Simulation summary

- SrF₄ [C2/m], electron carriers: HSE06 with spin–orbit coupling (remark: The electrons are so heavy that they may hop rather than move in bands, which the calculation assumes) highest power factor over relaxation time (300 K) 24 ×10¹⁰ W/(m K² s), highest power factor over relaxation time (600 K) 18 ×10¹⁰ W/(m K² s), highest power factor over relaxation time (900 K) 13 ×10¹⁰ W/(m K² s)